Computed values

RhTa5 in Cmmm (+1% axial strain in the [100] direction) was studied in LDA, where its near-Fermi-level density of states (DOS, window half-width ≈ 0.2 eV) equals 0.732 states/eV per atom.
Within LDA, hexagonal MoP (+1% biaxial strain parallel to (11-20)) is found to have a near-Fermi-level density of states (DOS, window half-width ≈ 0.2 eV) of 0.412 states/eV per atom and a mean magnitude of the group velocity on the Fermi surface of 5.965 10⁵ m/s.
La2Au3Al4Ge in P-4m2 (-3% uniaxial strain along [100], other dimensions held) was studied in r2SCAN, where its near-Fermi-level density of states (DOS, window half-width ≈ 0.2 eV) equals 0.348 states/eV per atom, its elastic strain energy equals 9.038 meV atom⁻¹ and its tension-positive uniaxial stress equals -4.979 GPa.
Cu2NiCoLa2Si4 in P4mm (-1.5% biaxial strain parallel to (110)) was studied in PBEsol (remark: doubtful), where its near-Fermi-level density of states (DOS, window half-width ≈ 0.2 eV) equals 0.539 states/eV per atom.
NiSi2 in Fm-3m (-0.75% biaxial strain parallel to (001)) was studied in PBEsol, where its near-Fermi-level density of states (DOS, window half-width ≈ 0.2 eV) equals 0.298 states/eV per atom, its mean magnitude of the group velocity on the Fermi surface equals 6.576 10⁵ m/s, its elastic strain energy equals 0.500 meV atom⁻¹ and its direction-averaged in-plane stress σip (positive for tension) equals -0.919 GPa.
Y4Sb3Se in Pmm2 was studied in AM05, where its near-Fermi-level density of states (DOS, window half-width ≈ 0.2 eV) equals 0.356 states/eV per atom.
Mo2ReS3Se3 in Cm was studied in PBEsol, where its near-Fermi-level density of states (DOS, window half-width ≈ 0.2 eV) equals 0.441 states/eV per atom.
Within HSE06, Sn3Pd2RuMg3 in P-62m (remark: doubtful) is found to have a near-Fermi-level density of states (DOS, window half-width ≈ 0.2 eV) of 0.382 states/eV per atom.